First-principles data

| Formula | Symmetry | Case | Theory | Remark | Electric quadrupole interaction constant eQV_zz/h of O-17 [MHz] | Voronoi atomic spin population ρ [electrons] |
|---|---|---|---|---|---|---|
| ordered Hf0.5Zr0.5O2 | Pc | (Y_Hf + Y_Zr) complex, polar orthorhombic phase, Hf and Zr in alternate (001) planes, charge -1, spin 1/2, about C1 symmetry, nucleus: O with 2 Hf at 2.12 to 2.16 Å, 1 O at 2.36 Å and 1 Y at 2.38 Å, with the most spin | r2SCAN on HSE06 geometries | this charge is never the stable one | -9.50 | 0.577 |